First-principles data

Mo2SSe3 (space group P-6m2), +1.5% biaxial strain in the (0001) plane by GFN1-xTB (tight binding) (remark: doubtful: it relaxed to a cell whose proportions differ from the given one's by over 8%) => volume 20.1 Å³ per atom
hexagonal ordered W<sub>0.75</sub>Mo<sub>0.25</sub>Se<sub>2</sub> (space group P-6m2, #187), at p = 2 GPa by PBE+D3(BJ) => change in volume -3.357 %
layered LiTiO<sub>2</sub> (space group R-3m, #166), [1-100] axis strained by +1.6%, remaining dimensions unchanged by PET-MAD-S 1.6 (machine-learned potential) => energy relative to the unstrained cell 1.750 meV/atom, uniaxial stress, positive in tension 3.836 GPa
gamma-Ge3N4 (space group Fd-3m) by r²SCAN => calculated smallest direct gap 2.334 eV
cubic In2 Li1 Pt1 (space group Fm-3m, #225) by r²SCAN (remark: without LO-TO splitting) => highest zone-center phonon frequency 306 cm⁻¹
tetragonal ordered ZnS<sub>0.5</sub>Se<sub>0.5</sub> (space group P-4m2, #115), (001) in-plane biaxial strain of +2%, no out-of-plane cell relaxation by Stillinger-Weber (force field) => energy relative to the unstrained cell 9.115 meV/atom, mean in-plane stress, positive in tension 3.289 GPa
hexagonal Ga1 Mn1 Pt1 (space group P6<sub>3</sub>/mmc, #194), -1.6% biaxial strain parallel to (0001) by GGA-PBE => density of states within about 0.2 eV of the Fermi level 0.527 states/eV per atom, spin polarisation near the Fermi level -36.92 %, largest spin moment on one atom 3.166 μB
rock-salt CdS by GGA-PBEsol => shear modulus (Hill average) 37.92 GPa, Young's modulus (Hill average) 98.90 GPa, elastic constant C11 143.8 GPa, elastic constant C12 54.22 GPa, elastic constant C44 33.93 GPa, Poisson's ratio (Hill average) 0.304 [expt.: CdS (hexagonal, P63mc): shear modulus 15 GPa (293 K, polycrystal average from single-crystal data), Young's modulus 42 GPa (polycrystal, 293 K), Poisson's ratio 0.38 (polycrystal, 293 K)]
trigonal Hg4 Mg2 S5 Se1 (space group P3m1, #156) by PET-OMat-S (machine-learned potential) => elastic constant C44 14.55 GPa
GeSiN2O (space group Cc), +1.5% biaxial strain in the (100) plane by GGA-PBE => lattice constant a 9.153 Å, lattice constant b 5.773 Å, lattice constant c 5.106 Å, density 3.563 g/cm³, mean distance to the nearest neighbour 1.710 Å, shortest distance from O to its first shell of neighbours 1.636 Å
rhombohedral Au1 Bi1 Se1 Te1 (space group R3m, #160) by GGA-PBEsol => density 8.119 g/cm³, mean distance to the nearest neighbour 2.769 Å, lattice constant a 4.756 Å, lattice constant c 19.18 Å, mean distance from the Au site to its 4 nearest neighbours 2.779 Å
orthorhombic As2 Ga4 N1 P1 (space group Pmm2, #25) by GFN1-xTB (tight binding) (remark: doubtful: it relaxed to a cell whose proportions differ from the given one's by over 8%) => volume 26.4 Å³ per atom
cubic Fe1 Mn6 Pd1 (space group Pm-3, #200) by r²SCAN (remark: not the ground state; doubtful) => volume 15.2 Å³ per atom
trigonal Br1 N1 Nb1 (space group P-3m1, #164) by PBE+D3(BJ) => calculated band gap 0.00 eV
Ba2Ag2CS (space group P-6m2) by r²SCAN => formation energy -0.21 eV per atom
Cu3PS4 (space group Pmn21), +2.25% shear strain between [100] and [001] by GGA-PBEsol (remark: doubtful) => mean electronic relative permittivity 10.26, long-wavelength refractive index (mean over directions) 3.202